| Formula | Space group | System | Theory | Remark | Result |
|---|---|---|---|---|---|
| rhombohedral Li4TaNb3O12 | R3, rhombohedral | conduction electrons | r2SCAN with spin–orbit coupling | - | S (900 K, doping 1e+18 cm⁻³) -830 uV/K; S (900 K, doping 1e+19 cm⁻³) -632 uV/K; S (900 K, doping 1e+20 cm⁻³) -434 uV/K; S (900 K, doping 1e+21 cm⁻³) -236 uV/K |
| hexagonal BaAgP | P63/mmc, hexagonal | hole transport | r2SCAN with spin–orbit coupling | The undoped crystal's own electrons and holes change the coefficient by 10 μV/K or more up to 10¹⁸ per cm³ at 600 K and up to 10¹⁹ at 900 K, and the second set's often at heavier doping and lower temperature too. Those values hang on the gap, and on giving electrons and holes the same relaxation time. r2SCAN usually makes a gap too narrow. HSE06 gives these bands a gap of 0.74 eV | S (900 K, doping 1e+18 cm⁻³) 130 uV/K; S (900 K, doping 1e+19 cm⁻³) 228 uV/K; S (900 K, doping 1e+20 cm⁻³) 162 uV/K |
| orthorhombic CdC2H3PO3·H2O | Pmn21, orthorhombic | conduction electrons | HSE06 with spin–orbit coupling | - | S (900 K, doping 1e+18 cm⁻³) -721 uV/K; S (900 K, doping 1e+19 cm⁻³) -523 uV/K; S (900 K, doping 1e+20 cm⁻³) -330 uV/K; S (900 K, doping 1e+21 cm⁻³) -161 uV/K |
| rhombohedral Ba2BiTaO6 | R-3, rhombohedral | conduction electrons | HSE06 with spin–orbit coupling | - | S (900 K, doping 1e+18 cm⁻³) -686 uV/K; S (900 K, doping 1e+19 cm⁻³) -489 uV/K; S (900 K, doping 1e+20 cm⁻³) -295 uV/K; S (900 K, doping 1e+21 cm⁻³) -129 uV/K |
| orthorhombic TiGeTe4 | Cmc21, orthorhombic | hole transport | HSE06 with spin–orbit coupling | - | S (900 K, doping 1e+18 cm⁻³) 145 uV/K; S (900 K, doping 1e+19 cm⁻³) 358 uV/K; S (900 K, doping 1e+20 cm⁻³) 241 uV/K; S (900 K, doping 1e+21 cm⁻³) 94 uV/K |
| monoclinic gallium niobate (GaNbO4) | C2/m, monoclinic | conduction electrons | HSE06 with spin–orbit coupling | - | S (900 K, doping 1e+18 cm⁻³) -775 uV/K; S (900 K, doping 1e+19 cm⁻³) -576 uV/K; S (900 K, doping 1e+20 cm⁻³) -379 uV/K; S (900 K, doping 1e+21 cm⁻³) -187 uV/K |
| monoclinic Pb2(SeO4)F2 | C2/c, monoclinic | conduction electrons | HSE06 with spin–orbit coupling | - | S (900 K, doping 1e+18 cm⁻³) -762 uV/K; S (900 K, doping 1e+19 cm⁻³) -564 uV/K; S (900 K, doping 1e+20 cm⁻³) -366 uV/K; S (900 K, doping 1e+21 cm⁻³) -171 uV/K |
| rhombohedral Nb2Ru3Sn2 | R3m, rhombohedral | hole transport | HSE06 with spin–orbit coupling | - | S (900 K, doping 1e+18 cm⁻³) -23 uV/K; S (900 K, doping 1e+19 cm⁻³) 442 uV/K; S (900 K, doping 1e+20 cm⁻³) 321 uV/K; S (900 K, doping 1e+21 cm⁻³) 141 uV/K |
| monoclinic LaMoN3 | C2/c, monoclinic | hole transport | r2SCAN with spin–orbit coupling | - | S (900 K, doping 1e+18 cm⁻³) 839 uV/K; S (900 K, doping 1e+19 cm⁻³) 641 uV/K; S (900 K, doping 1e+20 cm⁻³) 443 uV/K; S (900 K, doping 1e+21 cm⁻³) 246 uV/K |
| soddyite (U2SiO8·2H2O) | - | conduction electrons | HSE06 with spin–orbit coupling | The electrons are so heavy that they may hop rather than move in bands, which the calculation assumes | S (900 K, doping 1e+18 cm⁻³) -842 uV/K; S (900 K, doping 1e+19 cm⁻³) -644 uV/K; S (900 K, doping 1e+20 cm⁻³) -445 uV/K; S (900 K, doping 1e+21 cm⁻³) -245 uV/K |
| rhombohedral Sr6CaHf(BO3)6 | R-3, rhombohedral | conduction electrons | r2SCAN with spin–orbit coupling | - | S (900 K, doping 1e+18 cm⁻³) -719 uV/K; S (900 K, doping 1e+19 cm⁻³) -521 uV/K; S (900 K, doping 1e+20 cm⁻³) -325 uV/K; S (900 K, doping 1e+21 cm⁻³) -140 uV/K |
| C6H3KN2O4 | Cc | holes | r2SCAN with spin–orbit coupling | The holes are so heavy that they may hop rather than move in bands, which the calculation assumes | S (900 K, doping 1e+18 cm⁻³) 806 uV/K; S (900 K, doping 1e+19 cm⁻³) 608 uV/K; S (900 K, doping 1e+20 cm⁻³) 409 uV/K; S (900 K, doping 1e+21 cm⁻³) 207 uV/K |